DFT results

With PBEsol, we obtain for MnFe3Co3Pt (P4mm) (-3% biaxial strain in the (001) plane, other dimensions held) (remark: not the ground state) a strain energy of 29.87 meV atom⁻¹ and a mean in-plane stress (negative in compression) of -14.48 GPa.

Calculations on PbSr2RhO5 (#71) with PET-MAD-S 1.6 (machine-learned potential) yield a G_VRH of 38.00 GPa, a Young's modulus E in the Hill approximation of 102.6 GPa, a Poisson's ratio (Voigt–Reuss–Hill average) of 0.350, a vL (polycrystal) of 4.828 km/s, a transverse wave speed cT in a polycrystalline solid of 2.317 km/s and an elastic Debye temperature θD of 316.4 K.

With r2SCAN, we obtain for Sc3Ga2Al3P8 (#35) a cell volume per atom of 22 A^3/atom.

Calculations on C6HI2N3O6 (C2) (at 1.5 GPa) with r²SCAN+D3(BJ) yield a me* of 3.04 m0.

Calculations on Al3Cu3SeS5 (#157) with PBEsol yield a cell volume per atom of 17 A^3/atom.

With r2SCAN, we obtain for Ir2NbVO8 (#47) (remark: doubtful: the cell isn't fully relaxed) a net spin moment of 0.0 μB/atom.

Calculations on Y4Sb3Te (Pmm2) with HSE06 (remark: doubtful: it includes the strain energy of another functional's geometry) yield a ΔEf of -1.4 eV atom⁻¹.

With HSE06+D3, we obtain for GaCl3 (#2) (at 2 GPa) an optical absorption threshold at 10 per micron of 6.253 eV, a reflectance R at λ = 589 nm of 8.021 %, a n at 589 nm of 1.790, an optical constant k at λ = 589 nm of 0.000, a n at 193 nm of 2.279 and an optical constant k at λ = 193 nm of 0.219.

Calculations on W5Se6Te4 (P-3m1) with rev-vdW-DF2 yield an electronic DOS in a window of about ±0.4 eV centered on the Fermi energy of 0.423 states/eV per atom.

Calculations on orthorhombic SrSnO3 (#62) (+1.8% shear deformation between [001] and [010]) with r2SCAN yield a directional harmonic mean hole mass ⟨1/mh*⟩⁻¹ of 1.866 m0, a strain energy of 1.195 meV atom⁻¹ and a shear stress of 1.605 GPa.

Calculations on KCuBi2O2S2 (#115) with r²SCAN+D3(BJ) yield a cell volume per atom of 18 A^3/atom.

Calculations on MgPd5Cd2 (#139) with MS1 yield an electronic DOS in a window of about ±0.2 eV centered on the Fermi energy of 0.227 states/eV per atom.

Calculations on Ca3Sc2O7 (I4/mmm) (on the lattice of Ba3Sc2O7) with r2SCAN yield a reflectance R at λ = 589 nm of 1.601 %, a n at 589 nm of 1.258, an optical constant k at λ = 589 nm of 0.124, a n at 193 nm of 1.923 and an optical constant k at λ = 193 nm of 1.188.

Calculations on Co2FeNiS6 (#146) with r2SCAN yield an electronic DOS in a window of about ±0.2 eV centered on the Fermi energy of 0.326 states/eV per atom.

With LDA, we obtain for CeNiSi (P63/mmc) (remark: doubtful: it includes the strain energy of another functional's geometry) a ΔEf of -0.7 eV atom⁻¹.

Calculations on RbAu2PSe4 (#23) ((001) in-plane biaxial strain of +1.5%) with r2SCAN yield a me* of 0.84 m0.

With PBEsol, we obtain for ordered Cs1.5Rb0.25K0.25HgP (#8) a ΔEf of -0.2 eV atom⁻¹.

Calculations on Fe2Pd3Pt2Ni (Amm2) with r2SCAN yield a cell volume per atom of 14 A^3/atom.

With MACE-MPA-0 (machine-learned potential), we obtain for Na2NiCuAs2 (#187) a G_VRH of 15.26 GPa, a Young's modulus E in the Hill approximation of 40.99 GPa, a single-crystal elastic constant C11 of 94.76 GPa, a single-crystal elastic constant C12 of 64.39 GPa, a single-crystal elastic constant C13 of 17.44 GPa and a single-crystal elastic constant C33 of 49.73 GPa.

Calculations on CoAu2In2 (#156) with PET-OMat-S (machine-learned potential) yield a G_VRH of 22.10 GPa, a Young's modulus E in the Hill approximation of 61.02 GPa, a single-crystal elastic constant C11 of 113.3 GPa, a single-crystal elastic constant C12 of 82.07 GPa, a single-crystal elastic constant C13 of 58.06 GPa and a single-crystal elastic constant C33 of 143.6 GPa.

Calculations on Ca2PdGa3Al4 (P-4m2) with HSE06 yield a single-crystal elastic constant C33 of 133.6 GPa, a single-crystal elastic constant C44 of 29.91 GPa, a Poisson's ratio (Voigt–Reuss–Hill average) of 0.311, a vL (polycrystal) of 5.060 km/s, a transverse wave speed cT in a polycrystalline solid of 2.651 km/s and an elastic Debye temperature θD of 327.0 K.

With r2SCAN, we obtain for MgGa2Se4 (#160) a ΔEf of -0.8 eV atom⁻¹.

With mBEEF, we obtain for TaNb6 (#139) an electronic DOS in a window of about ±0.2 eV centered on the Fermi energy of 1.480 states/eV per atom.

Calculations on C18H12N2S2 (#2) with rVV10 yield a cell volume per atom of 10 A^3/atom.